We ran r²SCAN on Y2Co2Si2C [C2/m] and found that its computed band gap is 0.0 eV.
When Cu2NiSiSe4 [Fmm2] is calculated with HSE, the computed band gap is 1.0 eV.
When Sr2CuO2Br [R-3m] is calculated with HSE, the computed band gap is 4.2 eV.
We ran HSE on Ca4AsBr5 [C2/m] and found that its computed band gap is 2.7 eV.
When CaLa9Sn2 [P4/mmm] is calculated with r²SCAN, the computed band gap is 0.0 eV.
When CaFeSi4O10 [P4/ncc] is calculated with HSE, the computed band gap is 4.3 eV.
When TlEuPS4 [Pnma] is calculated with HSE, the computed band gap is 1.6 eV.
When Hg2BeTe3 [Cmc21] is calculated with HSE, the computed band gap is 1.2 eV.
When TbDyAg2Te4 [Cmm2] is calculated with HSE (remark: 4f levels left out), the computed band gap is 1.4 eV.
When KYb(SO4)2 [P-1] is calculated with r²SCAN, the computed band gap is 0.7 eV.
When Mg2FeWO6 [P2_1/c] is calculated with HSE, the computed band gap is 2.3 eV.
When YSc2NpO8 [Cmmm] is calculated with r²SCAN, the computed band gap is 1.1 eV.